{"formula": "La3Ir8In", "sg": "R3m", "xc": "DFT-r2SCAN", "La 5d orbital occupancy per atom": 2.3, "centroid of the occupied La 5d PDOS (EF = 0) [eV]": -3.03, "La 4f orbital occupancy per atom": 0.3, "centroid of the occupied La 4f PDOS (EF = 0) [eV]": -1.88, "Ir 5d orbital occupancy per atom": 7.9, "centroid of the occupied Ir 5d PDOS (EF = 0) [eV]": -2.67}
{"formula": "InCo2La5", "sg": "#71", "xc": "DFT-r2SCAN", "real permittivity ε′ at 633 nm": -2.9, "imaginary part of the relative permittivity at 633 nm": 21}
{"formula": "ZnNa2F5", "sg": "#71", "xc": "DFT-r2SCAN", "Zn 3d projected DOS at the Fermi level (states/eV per Zn atom)": 0.52, "F 2p projected DOS at the Fermi level (states/eV per F atom)": 0.28}
{"formula": "AgBi4F13", "sg": "I-4", "xc": "DFT-r2SCAN", "G-modulus [GPa]": 27.7, "elastic modulus [GPa]": 70.6, "Poisson coefficient": 0.28, "calculated density [g/cm^3]": 7.91, "bulk modulus [GPa]": 52.5, "universal elastic anisotropy index": 0.09}
{"formula": "PdFe3As4", "sg": "#6", "xc": "DFT-r2SCAN", "NN Fe–As separation [Å]": 2.33, "NN Pd–As separation [Å]": 2.47}
{"formula": "Y2MnRh3", "sg": "R-3m", "xc": "DFT-r2SCAN", "volume [Å3/atom]": 18}
{"formula": "CsLi2O3H3", "sg": "#11", "xc": "r²SCAN + SOC", "r2SCAN gap with SOC [eV]": 5.11}
{"formula": "Al4PtCa", "sg": "#63", "xc": "DFT-r2SCAN", "average Bader charge of Ca [e]": 1.32, "average Bader charge of Pt [e]": -4.23, "average Bader charge of Al [e]": 0.73}
{"formula": "Y3Ir2PdAl3", "sg": "P-62m", "xc": "DFT-r2SCAN", "CIELAB lightness L*": 75, "colour parameter a*": 2, "CIE b*": -4, "CIELAB chroma C*": 5}
{"formula": "Pt2Ni2Mo", "sg": "#12", "xc": "DFT-r2SCAN", "average Bader volume per Mo atom [Å³]": 12.4, "average Bader volume per Ni atom [Å³]": 10.6, "average Bader volume per Pt atom [Å³]": 16.6}
{"formula": "AuGdTe2", "sg": "#113", "xc": "r²SCAN+rVV10", "conduction-band density-of-states effective mass [m_e]": 0.29, "conduction-band effective DOS at 300 K [per cm³]": 3.9e+18, "separation between the lowest conduction band and the next one of the same spin [eV]": 0.79, "hole effective mass mh* [m_e]": 0.43, "valence band DOS mass [m_e]": 0.76, "effective density of states for holes at T = 300 K [per cm³]": 1.7e+19}
{"formula": "Y6Pd2N", "sg": "P21/c", "xc": "DFT-r2SCAN", "intraband plasma frequency [eV]": 1.67, "rms Fermi velocity ⟨v_F²⟩^(1/2) [×10⁵ m/s]": 1.65, "electrical resistivity times electron MFP [×10⁻¹⁶ Ω m²]": 32.0, "lowest plasma frequency ωp [eV]": 1.57, "maximum plasma frequency [eV]": 1.75, "ρλ along the most favorable axis [×10⁻¹⁶ Ω m²]": 30.0}